{"formula": "β-N₄Si₃", "sg": "P6₃/m", "case": "oxygen–silicon complex (Oᵢ–Si_N), charge state 0, total spin 1/2, N site with CN = 3 (avg. N–Si 1.74 Å), point group ≈ C1", "xc": "r²SCAN on HSE06 geometries", "remark": "this charge is never the stable one", "net spin magnetization summed over all N sites [electrons]": 0.24, "net spin magnetization summed over all O sites [electrons]": 0.05, "net spin magnetization summed over all Si sites [electrons]": 0.71}